Simulation summary

Compound & Space group & System & Functional & Electron work function [eV] \\
\hline
ScPd2In2 & P-3m1 & (0001) surface, 5.5 Å film & MS-PBEl & 4.22 \\